Computed values

formula & space group & functional & magnetic moment [μB/atom] \\
\hline
VCr3Mg2O8 & R-3m & r2SCAN+U & 0.07 \\
CuBa2O3 & Immm & r2SCANh & 0.00 \\
HgSbTeO6 & P312 & r2SCAN+rVV10 & 0.00 \\
V2BiSbO8 & C2 & DFT-r2SCAN & 0.00 \\
Al4Si4C7 & R-3m & DFT-HSE06 & 0.00 \\
TaSb3O8 & P-1 & r2SCAN+rVV10 & 0.00 \\
Al2FeSi & P42/mnm & DFT-r2SCAN & 0.23 \\
Zr3B3N & R-3m & DFT-r2SCAN & 0.00 \\
FeMn3O4 & C2/m & r2SCAN+U & 0.12 \\
BeTi2Mg3B12 & P6mm & DFT-r2SCAN & 0.00 \\
InNi4Tl3O14 & R-3m & r2SCAN+U & 0.00 \\
Al5Ga27Cd7AgN32 & P3m1 & DFT-r2SCAN & 0.00 \\
PoO2 & Fm-3m & DFT-r2SCAN & 0.00 \\
Al2CaO4 & P21/m & DFT-r2SCAN & 0.00 \\
TiSCl & Pmmn & rev-vdW-DF2 & 0.00 \\
Be4ZnTe4Se & R3m & DFT-HSE06 & 0.00 \\